DFT results

DFT-r2SCAN predicts that BeZn4S4Te (R3m) has a minimum optical phonon frequency ω_min at the Γ point (imaginary modes negative) of 39.01 cm^-1.